Simulation summary

* trigonal SrCd₂F₆ [P3̄1m, no. 162]: r2SCAN meta-GGA volume 16.6 A^3/atom
* orthorhombic Al₂GaBAs₄ [Pmm2, no. 25]: PBEsol+D4 E_f -0.16 eV per atom
* tetragonal ScZrTi₂P₂ [I4mm, no. 107]: PET-MAD-S 1.6 (machine-learned potential) bulk elastic modulus 124 GPa
* orthorhombic Ti₂NbCN₂ [Imm2, no. 44]: optPBE-vdW volume 10.3 A^3/atom